gaseous InCl3(NH3) (name: amminetrichloroindium) was studied in ωB97M-V//ωB97X-D3(BJ), where its In 5s share of the extra electron's orbital in the relaxed anion equals 43 %, its Cl 3p share of the extra electron's orbital in the relaxed anion equals 34 %, its In 5p share of the extra electron's orbital in the relaxed anion equals 15 %, its share of the extra electron's orbital in the relaxed anion that lies outside the free atoms' occupied shells equals 5 % and its root-mean-square radius of the extra electron's orbital in the relaxed anion equals 2.2 Å. gaseous InMe(hfac) (name: (hexafluoroacetylacetonato)(methyl)indium) was studied in ωB97M-V//ωB97X-D3(BJ), where its In 5s share of the extra electron's orbital in the relaxed anion equals 32 %, its C 2p share of the extra electron's orbital in the relaxed anion equals 29 %, its In 5p share of the extra electron's orbital in the relaxed anion equals 28 %, its C 2s share of the extra electron's orbital in the relaxed anion equals 4 % and its root-mean-square radius of the extra electron's orbital in the relaxed anion equals 2.1 Å.